bixbyite In2O3, P incorporated on the O sublattice (P_{O}), charge +1, atom: P with 1 O at 1.70 Å and 3 In at 2.34 to 2.53 Å, part of the defect by HSE06 ΔSCF on r²SCAN geometries (remark: such values missed their lab check, which had only other elements) => P 2p core-level binding energy shift relative to substitutional P on the In site in charge state +2 -4.70 eV
gas-phase ion-pair formation e⁻ + ScCl3(NHMe2) → ScCl2(NHMe2)⁺ + Cl⁻ + e⁻ by PBE0-D3(BJ)//ωB97X-D3(BJ) (remark: not checked against measurements) => thermodynamic threshold energy at 0 K 7.74 eV
CrB-type VB (Cmcm, no. 63) by r²SCAN + Boltzmann transport (remark: this method missed its lab check) => ρ_ph along the a axis at 295 K 13.2 uOhm cm, phonon-limited electrical resistivity along b at 295 K 8.66 uOhm cm, electrical resistivity due to phonon scattering at 295 K, current along c 8.82 uOhm cm, direction-averaged phonon-limited resistivity at 295 K 9.85 uOhm cm
vitreous SiO2, reaction Si-O + HCl → Si-Cl + H-O of one molecule with one Si-O bond, at the top of the barrier, for one 1.63 Å bond picked for a low TS, first shell of attacked Si: 4 O, of leaving O: 2 Si, angle at that O: 122° by r²SCAN+rVV10 (remark: a learned potential made the glass; the highest of 2 saddles) => Bader charge on Si at the site of attack 3.20 e, net atomic charge of the leaving O from Bader analysis -1.55 e, AIM charge on the chlorine atom from the reactant molecule -0.71 e, QTAIM charge of the transferred H atom 0.66 e
gas-phase reaction Ir(iPr-amd)3 → Ir(iPr-amd)2 + iPr-amd, iPr-amd: N,N'-diisopropylacetamidinato by a collision-limit estimate on r²SCAN-D4//PBE0-D3(BJ) (remark: not checked against measurements) => log10 of an upper bound on the high-pressure rate constant in s⁻¹ at 200 °C -7.5, log10 of an upper bound on the high-pressure rate constant in s⁻¹ at 300 °C -2.1, log10 of an upper bound on the high-pressure rate constant in s⁻¹ at 400 °C 1.6
gadolinium-doped wurtzite AlN (33.3% of cation sites), (0001) film, equibiaxial strain +3%, one SQS realization, cell contents Al32Gd16N48 by r²SCAN+rVV10 => average Bader charge of Al 2.47 e, average Bader charge of Gd 1.87 e, average Bader charge of N -2.27 e
reaction MoO(EtCp)* → MoO* + (EtCp)* on Mo(110) by r²SCAN+rVV10//rev-vdW-DF2 (remark: the same calculation in rev-vdW-DF2 missed its lab check; the saddle has no imaginary mode on a rigid slab) => intrinsic activation energy of the surface step, from the adsorbed reactant 0.91 eV
H/Ni(110) with 8.8 H atoms nm⁻² adsorbed on the originally clean surface, reaction H(g) → H(surface), 0.68 nm² surface cell by RPBE//r²SCAN+rVV10 (remark: r2SCAN+rVV10 missed its lab check; its electronic state is in doubt) => ΔE_r averaged over coverage from 0 to this value -2.52 eV